DFT results

Crystal	Space group	System	Theory	Result
CuZn2GaS4	I-42m	-	r2SCAN	formation energy -0.8 eV per atom
γ-Ge₃N₄	Fd3̄m, no. 227	(111)-oriented surface, half a plane of Ge termination above 4 N	r2SCAN	mean surface energy 2.41 J/m²; filled surface states above valence top 0.73 eV; empty surface states below conduction bottom 1.53 eV; mean tensile surface stress averaged over directions -0.9 N/m